{"formula": "GaFe₄Hf₅", "sg": "P4/mmm, No. 123", "xc": "DFT-HSE06", "remark": "doubtful", "spin polarisation near the Fermi level [%]": 38.75}
{"formula": "GeSe (germanium selenide)", "sg": "P6₃/mmc, No. 194", "case": "biaxially strained by +2.4% in the (101̄0) plane, cell otherwise fixed", "xc": "MACE-MPA-0 (machine-learned potential)", "energy relative to the unstrained cell [meV/atom]": 11.83, "mean in-plane stress, positive in tension [GPa]": 3.207}